Simulation summary

a single Ru adatom on Ru(0001) with Si in a quarter of its top layer | PBEsol (remark: the added element's arrangement is assumed) | distance to the nearest Ru atom (at the easiest hop's saddle) 2.26 Å | height above the clean surface's outermost atom (at the easiest hop's saddle) 1.64 Å | Bader charge (at the easiest hop's saddle) -0.08 e | magnitude of its Hirshfeld spin moment (at the easiest hop's saddle) 0.00 μB